Simulation summary

* an N dangling bond (backed by two Si) near the interface of Si3N4 on the polar faces of GaN, 2.4 Å into the amorphous Si3N4 from interface 2, the N face, (000-1), of GaN against Si3N4, total charge 0, reaction: N-H + H′2 → N-H′ + HH′: HSE (remark: one path at one site in one model; an end point may not be fully relaxed; more than one step, with one saddle converged; not checked against measurements) energy of the transition state relative to the neutral passivated site alone and H2 in the gas 1.53 eV
* an N dangling bond (backed by two Al and one Ga) near the interface of Si3N4 on the polar faces of Al0.25Ga0.75N, 0.8 Å into the Al0.25Ga0.75N from interface 2, the N face, (000-1), of Al0.25Ga0.75N against Si3N4, total charge 0, reaction: N-H + H′2 → N-H′ + HH′: HISS (remark: one path at one site in one model; an end point may not be fully relaxed; more than one step, with one saddle converged; not checked against measurements) energy of the transition state relative to the neutral passivated site alone and H2 in the gas 1.45 eV